First-principles data

Formula; Symmetry; System; Theory; Remark; Result
HfZrO4; #7; C_{O}–V_{O}, polar orthorhombic phase, Hf and Zr in alternate (001) planes, charge -2, on the O site with 2 Hf at 2.13 to 2.25 Å and 2 Zr at 2.13 to 2.26 Å and the O site with 2 Hf at 2.12 to 2.24 Å and 2 Zr at 2.15 to 2.26 Å, atom: Zr with 1 C at 2.10 Å and 5 O at 2.12 to 2.27 Å, 2.1 Å from the defect; r2SCAN; -; "ground-state Bader charge of Zr 2.25 e; defect-induced change in the Bader charge on zirconium -0.42 e"
surface-hydroxylated m-ZrO2(-111) (4.5 OH_br/nm²); -; "Zr atom (in C9H17N2Zr; bonded to 2 N and 5 C, and to 2 O of the surface) of the adsorbed product of the step O-H* + ZrCp(NMe2)3 → O-Zr(C5H5)(NMe2)2* + HNMe2, 0.75 nm⁻² coverage"; r²SCAN on r²SCAN+rVV10 geometries; the product may have lower forms; "ground-state Bader charge of Zr 2.36 e; Bader charge on core-ionised Zr, counting the hole's positive charge 2.26 e; Bader electron gain ΔN of the adsorbate in response to core ionization (overestimates the transferred charge) 0.39"